Calculated properties

When intermetallic Ta₄NbFe (C2/m) is calculated with HSE12s, the net magnetization is 0.30 μ_B/atom.